Simulation summary

diamond cubic Si (Fd-3m), Ce on Si's site, with the pure elements as reservoirs | rev-vdW-DF2 with HSE06 band edges (remark: not converged with the cell's size; not checked against measurements) | formation energy ΔE_f with the Fermi level at the center of the bandgap 2.73 eV | stable charge state q at midgap E_F 1 e